PBEsol on r2SCAN geometries predicts that Se on N's site at the intrinsic stacking fault on (111) in GaN [F-43m] (charge +1) (remark: not checked against measurements) has a dopant segregation energy at the site closest to the fault plane, taken from the side of the polar fault with the lower dopant energy, negative values meaning segregation is favored of 0.159 eV and a minimum segregation energy over sites near the planar fault, for the side of the polar fault on which the defect has the lower energy, negative if bound to the fault of -0.032 eV.
DFT-r2SCAN gives Si-site Cd in zinc-blende Si0.5Ge0.5 (ordered compound, not a random alloy, M_tot(q = 0) = 2 μB, M_tot(q = -1) = 1 μB) (remark: the spin is unsure; less sure for a partly filled level; such values missed their lab check) an emission bandwidth at 0 K for hole capture by a center of charge -1 of 0.06 eV.
ωB97M-V with measured sublimation enthalpies and rev-vdW-DF2's formation energy of the solid gives the reaction TaCp(CO)4(g) + 3 AlH3(N(CH3)3)(g) → Al3Ta(s) + CpH(g) + 3 N(CH3)3(g) + 4 CO(g) + 4 H2(g) (remark: this method missed its lab check) an enthalpy change of the reaction at 298 K of 1.31 eV.
DFT-PBEsol predicts that a single Si self-diffusion hop by the vacancy mechanism in pentatungsten trisilicide [I4/mcm] (Si(8h) → equivalent site, d = 3.33 Å, fractional (Δx, Δy, Δz) = (-0.16, -0.16, -0.5)) (remark: not checked against measurements) has a migration barrier of 2.74 eV.
HSE06 + Boltzmann transport with a constant mean free path predicts that Y3Ni4B4C3 [I4/mmm] (structure optimized with r2SCAN) (remark: the same calculation in r2SCAN missed its lab check) has an ordinary RH (B ∥ a, B → 0, 295 K) of -5.42 ×10⁻¹⁰ m³/C, an ordinary weak-field Hall coefficient at 295 K with the field along the c axis (negative for electron-like carriers) of -5.53 ×10⁻¹⁰ m³/C and a direction-averaged initial slope dρ_H/dB of the ordinary Hall resistivity at 295 K (negative if electron-like) of -5.46 ×10⁻¹⁰ m³/C.
HISS gives an N dangling bond (backed by three Ga) near the interface of Al2SiO5 on GaN(0001) (1.1 Å into the GaN from interface 2, the N face, (000-1), of GaN against Al2SiO5, total charge 0, reaction: N• + H2 → N-H + H) (remark: one path at one site in one model; the released atom ends up bonded, not free; not checked against measurements) a final-state energy relative to the isolated neutral dangling bond and gas-phase H2 of -0.28 eV and a reaction energy for infinitely separated reactants and products of -0.35 eV.
HISS predicts that the C interstitial in m-hafnium dioxide (spin magnetic moments of 1 and 0 μB in charge states +3 and +2, respectively, metastable in charge state +3) (remark: one charge is never the lowest (negative U); such values missed their lab check) has a structural relaxation energy of the q = +3 state from the atomic positions of the q = +2 state of 1.47 eV, a Huang–Rhys factor on the q = +3 potential energy surface, starting from the q = +2 structure of 40, an effective harmonic phonon energy of the q = +3 potential energy curve in the +3/+2 configuration coordinate diagram of 33 meV, a structural relaxation energy of the q = +2 state from the atomic positions of the q = +3 state of 1.82 eV, a Huang–Rhys factor on the q = +2 potential energy surface, starting from the q = +3 structure of 43 and an effective harmonic phonon energy of the q = +2 potential energy curve in the +3/+2 configuration coordinate diagram of 39 meV.
B3LYP-D4/C-PCM with 12 explicit outer waters gives the aqueous [Ni(NH3)4(H2O)2]²⁺ ion (octahedral, spin multiplicity 3) an average bond distance between nickel and ammine nitrogen of 2.118 Å, a mean Ni–O(water) bond distance of 2.194 Å, a number of solute–outer water hydrogen bonds with the solute as donor of 7 and a nHB accepted from outer-shell waters of 2.
HSE06 on r2SCAN+rVV10 geometries gives polar orthorhombic (Pca21) Hf0.5Zr0.5O2 with Fe on 6.25% of the cation sites and compensating vacancies on 1.56% of the O sites (stress-free, one quasi-random Hf15Zr15Fe2O63 cell, lowest unconstrained path found for polarization reversal in 32 formula units) a computed bandgap (at the transition state) of 4.00 eV.
B3LYP-D4/C-PCM predicts that the third transition state in the aqueous cleavage of the Si-N bond of Si(NHSiH3)2(OH)-NHSiH3 (a cluster model of silicon nitride) by HF with HCl (3 further explicit waters, etchant at 1 mol/L, its parts already together, associative path; at this point: Si-N breaks) has an internuclear distance of the scissile Si–N bond to the leaving group of 2.589 Å and an imaginary frequency magnitude of 110 cm⁻¹.
RPBE gives C substituting for Si at the Σ5 (210)[001] symmetric tilt grain boundary in fluorite NiSi2 (one solute atom per 1.30 nm²) (remark: not checked against measurements; the cut leaves faces that lie above the crystal's plain ones) a ΔW_sep per solute atom (Rice-Wang), as-cleaved solute site, negative for embrittlement of 0.83 eV.
harmonic transition-state theory on optB88-vdW//rev-vdW-DF2 gives the dissociation of adsorbed Br2 to 2 adsorbed Br atoms on the Si termination of tetragonal MoSi2(112) (remark: the same calculation in rev-vdW-DF2 missed its lab check on barriers; the path may rise further; only an estimate, as no saddle converged) a log10(kf/s⁻¹) at 200 °C of 12.0, a log10(kf/s⁻¹) at 300 °C of 12.1, a log10(kf/s⁻¹) at 400 °C of 12.1, a log10 of the reverse reaction rate per site in s⁻¹ at unit coverages and 300 °C of -10.7 and a common logarithm of the reaction probability per molecule striking the surface from the gas at 300 °C of 0.0.
DFT-r2SCAN gives the coherent twin boundary with (111) as the twin plane in cadmium(II) telluride [F-43m] (rotational twin, in-plane biaxial tension, ε = +2%) a dilatation normal to the fault plane of 0.013 Å and an electron potential energy discontinuity at the fault, positive if higher on the cation-face side of 0.016 eV.
r2SCAN+rVV10 predicts that the band of the bend of SiH bonded to Ge and two Si (2 modes per cell) at the reacting site before the step Si2H6(g) → Si2H5* + H* (at two bonded surface atoms (bare Ge and bare Ge)) on otherwise H-covered Si(110) (1.3 nm² cell) (remark: not checked against measurements; this method's intensities are noisy on Si and Ge, and weak ones by twofold or more) has a per-cell infrared absorption intensity for light polarized normal to the surface of 1.6 km/mol.
DFT-r2SCAN predicts that a Ga atom (neighbours O at 1.82, 1.86 and 1.96 Å; nearest metal In at 2.84 Å; 2.68 Å from the defect) with the most spin in its sphere at an O vacancy holding one H (charge 0; as H on metal; the missing O was bonded to 2 In and 1 Ga; nearest metals In at 1.9 Å, In at 2.0 Å, Ga at 2.7 Å, In at 3.4 Å and In at 3.6 Å) in indium gallium oxide (amorphous, 2 In per 1 Ga) (remark: a learned potential made the glass; it may ionize in a larger cell; this form is never the stable one in HSE06) has a s-orbital spin population in the atom's PAW sphere of 0.114 electrons, a l = 1 projected spin population in the atom's PAW augmentation sphere of 0.124 electrons and a local d spin magnetization in the PAW sphere of 0.008 electrons.
DFT-r2SCAN predicts that substitutional F at the O site in a-InGaZnO with In:Ga:Zn = 2:1:3 (charge +1, as a fluoride ion, with F bonded to Ga at 1.87 Å, Zn at 2.15 Å, In at 2.49 Å) (remark: a learned potential made the glass) has a highest defect-mode frequency in the harmonic, fixed-host approximation of 446 cm⁻¹ and a net charge on that F (Bader partitioning) of -0.80 e.
ωB97M-V//ωB97X-D3(BJ) predicts that the gas-phase ion-pair dissociation e⁻ + CoF(CO)3 → Co(CO)3⁺ + F⁻ + e⁻ (remark: not checked against measurements; a ground state's spin is unsure) has a minimum energy thermochemically required for the reaction at 0 K of 7.87 eV.
rev-vdW-DF2 gives bulk solid W2Cl10 (hypothetical molecular solid isotypic with the molybdenum analogue, P-1, Z(primitive) = 1) (remark: the crystal's electronic state is unsure) a ρ of 3.967 g/cm³.
PBE0-D3(BJ)//ωB97X-D3(BJ) predicts that the gas-phase dissociation Ta(NEt2) → Ta + NEt2 (remark: not checked against measurements; an atom's spin-orbit lowering may be too small) has a D_0 of 3.53 eV.
PBE0-D3(BJ)//ωB97X-D3(BJ) gives the gas-phase dissociative ionization e⁻ + SnCl2(NHMe2) → SnCl2⁺ + HNMe2 + 2 e⁻ (remark: not checked against measurements) a minimum energy thermochemically required for the reaction at 0 K of 11.01 eV.
DFT-r2SCAN gives oxygen vacancy with 2 incorporated fluorine atoms near the interface of amorphous Al2O3 on amorphous InGaZnO4 (0.6 Å into the a-Al2O3 from interface 1) (remark: one site in one model; a lower structure may be missing; includes a wider rearrangement of the stack; not checked against measurements) a binding energy against dissociation into 2 free F atoms (positive = bound), at EF = EV of amorphous InGaZnO4 of 5.83 eV, a binding energy against dissociation into 2 free F atoms (positive = bound), at EF = EV + Eg/2 of amorphous InGaZnO4 of 7.34 eV and an energy released on binding 2 free F atoms, for EF = E_CBM of amorphous InGaZnO4 of 8.85 eV.
r2SCAN-D4//ωB97X-D3(BJ) predicts that the gas-phase dissociation WOCl4(OH2) → WCl4(OH2) + O (remark: not checked against measurements) has a D_0 of 6.31 eV.
rev-vdW-DF2 predicts that an adlayer of CN on Si-terminated tetragonal WSi2(112) (1.24 nm² cell) (remark: the surface itself rearranges; at best metastable in rev-vdW-DF2; may be far too high, as forms that rebuild the surface were set aside) has a φ (coverage 14.5 nm⁻²) of 9.16 eV and a mean Bader charge per adsorbate at 14.5 per nm² of -1.39 e.
DFT (LDA) predicts that perovskite CaTiO3 with 7 Zr for Ti in 8 formula units (one quasi-random cell, stress-free, space group P-1, pseudocubic axes a ≤ b ≤ c) (remark: not checked against measurements) has an a-axis length of 3.925 Å, a lattice parameter b of 3.936 Å, a c-axis length of 3.937 Å, a volume per f.u. of 60.79 Å³, an average bond angle at anions shared by neighboring octahedra of 144.9 ° and a maximum lattice angle deviation from 90° of 2.1 °.
LAK on r2SCAN geometries gives SiGe (F-43m) with P on 1.56% of the Ge sites (3.7×10²⁰ cm⁻³) (ordered alloy, periodic array of neutral dopants, at the undoped r2SCAN lattice, no spin-orbit coupling) (remark: not checked against measurements) an EF − EC (undoped host with the same number of electrons in jellium) of 0.145 eV.
unimolecular rate theory on ωB97M(2)//PBE0-D3(BJ) gives gaseous PtF6 (10 Pa in N2 diluent (100 Pa)) (remark: the same calculation in ωB97M-V missed its lab check on main-group rates; spin-orbit coupling is treated only roughly) an upper bound on the total one-step unimolecular decomposition rate constant, as log10(k/s⁻¹), at 100 °C of -9.8, an upper bound on the total one-step unimolecular decomposition rate constant, as log10(k/s⁻¹), at 200 °C of -4.5, an upper bound on the total one-step unimolecular decomposition rate constant, as log10(k/s⁻¹), at 300 °C of -1.3, an upper bound on the total one-step unimolecular decomposition rate constant, as log10(k/s⁻¹), at 400 °C of 0.8 and a temperature at which the upper bound on the total single-step unimolecular decomposition rate constant reaches 0.01 s⁻¹ of 275 °C.
DFT-r2SCAN gives orthorhombic (oIII, Pca2_1) Hf0.5Zr0.5O2 with 3.12% of its oxygen sites left vacant without charge compensation (stress-free boundary conditions, one quasirandom Hf16Zr16O62 simulation cell, whole-cell polarization switching that swaps polar and spacer layers) (remark: the same calculation in r2SCAN+rVV10 missed its lab check; real films switch at far lower fields) an Ec,int from the path's maximum slope, forward direction of 14.9 MV/cm and an intrinsic coercive field from max. dE/dP along the path, backward switching of 11.1 MV/cm.
scalar-relativistic CCSD(T) predicts that an isolated system of one neutral yttrium atom and one neutral osmium atom (most stable electronic state found, E = 0 for the dissociated atoms) (remark: not checked against measurements) has a potential energy of interaction with the atoms 0.7 Å apart of 1037.7 eV, a potential energy of interaction with the atoms 0.8 Å apart of 619.5 eV, a potential energy of interaction with the atoms 0.9 Å apart of 373.0 eV and a potential energy of interaction with the atoms 1 Å apart of 225.6 eV.
ωB97M-V//ωB97X-D3(BJ) predicts that the gas-phase dissociation Nb(O)H⁺ → NbH⁺ + O (remark: not checked against measurements; unsure, as CCSD(T) disagrees) has a ΔE_diss(0 K) of 6.87 eV.
DFT-PBEsol gives planar-constrained hexagonal h-AlN with 25% of the cations replaced by Zn and 25% by Hf (0 GPa, Al24Zn12Hf12N48 quasirandom supercell, single configuration) (remark: not checked against measurements) a cell length a of 3.451 Å and a unit-cell parameter c of 4.381 Å.
DFT-PBEsol predicts that the band of the symmetric C-H stretch of CH3 bonded to Si (2 modes per cell) at the reacting site after the step N-H* + SiMe2(NMe2)2 → N-SiMe2(NMe2)* + HNMe2 on (0001) face of beta-Si3N4 carrying 6.0 NH2 sites and 6.0 NH sites per nm² (in-plane cell area of 1.5 nm²) (remark: the product may have lower forms) has an average length of the stretching bonds of 1.104 Å.
r2SCAN+rVV10 predicts that B-substituted wurtzite GaN (4.17% cation-site substitution) ((0001) growth plane, +2% biaxial strain, disorder represented by a single quasi-random Ga46B2N48 supercell) has a mass density of 5.935 g/cm³, an effective polar optical phonon frequency in the plane normal to c of 528 cm⁻¹ and an effective polar-mode frequency along the c-axis of 525 cm⁻¹.